DFT results

[HSE06@PBE] PbBrI (P3m1, #156), two-dimensional (2D) nanosheet, 1 layer (remark: doubtful): ionisation energy = 7.31 eV
[PBE+D3] AlBN2, two-dimensional (2D) nanosheet: ionisation energy = 5.42 eV
[PBE0@PBE] β-GaAlO3 (C2/m), (100) surface, 17.7 Å film: ionisation energy = 8.59 eV
[PBE] Sn7S2Se5 (C2/m), (110) surface, 8.1 Å film: ionisation energy = 4.72 eV
[PBE] SnP (P-3m1), (11-20) surface, 8.3 Å film: ionisation energy = 4.57 eV
[HSE06@PBE] 1T-SnSe2 (P-3m1), sheet, 3 layers: ionisation energy = 6.34 eV
[r²SCAN] PtSSe (P21/m, #11), two-dimensional (2D) nanosheet, 2 layers: ionisation energy = 5.61 eV
[PBEsol] sinoite (disilicon dinitride oxide), (010) face, 5.5 Å film: ionisation energy = 6.41 eV
[PBEsol] ZnGeN2 (R3m), (11-20) surface, 9.5 Å film: ionisation energy = 5.39 eV
[r²SCAN] BiBr3, sheet: ionisation energy = 7.52 eV
[PBE] monoclinic InGaO3 (C2/m), (100) surface, 19.1 Å film: ionisation energy = 6.71 eV
[PBE] ZrHf3O8 (Cmmm, #65), (010) face, 6.9 Å film: ionisation energy = 7.46 eV
[PBE] GaAlP2 (R3m, #160), (11-20) face, 11.6 Å film: ionisation energy = 5.64 eV
[PBE] alpha-quartz silicon(IV) oxide, (0001) face, 5.5 Å film: ionisation energy = 8.30 eV; vs observed: SiO2 (amorphous): ionisation energy 9.4 eV
[PBEsol] R-niobia, (100) face, 19.4 Å film: ionisation energy = 5.90 eV; vs observed: Nb2O5 (phase not stated): ionisation energy 7.79 eV
[PBEsol] tetragonal germanium oxide, (100) face, 13.3 Å film: ionisation energy = 8.35 eV
[PBE+D3(BJ)] antimony(III) sulfide (C2/m, #12), two-dimensional (2D) nanosheet, 2 layers: ionisation energy = 5.85 eV
[r²SCAN] lanthanum cobaltate (R-3c, #167), (11-20) face, 8.1 Å film: ionisation energy = 5.28 eV
[HSE06@PBE] zinc(II) chloride (R-3m, #166), two-dimensional (2D) nanosheet, 2 layers: ionisation energy = 8.85 eV
[PBEsol] BeGeAs2 (R3m, #160), (11-20) face, 3.8 Å film: ionisation energy = 5.35 eV
[SCAN] Al6P2As3Sb (Cm, #8), (010) face, 6.1 Å film: ionisation energy = 5.52 eV
[HSE06] ZnSe, (10-10) film, about 10 Å thick: ionisation energy = 6.25 eV
[PBE+D3(BJ)] GaAl2PAs2 (P3m1, #156), (11-20) face, 5.9 Å film: ionisation energy = 5.34 eV
[vdW-DF2] CoCrCl6, two-dimensional (2D) nanosheet: ionisation energy = 7.22 eV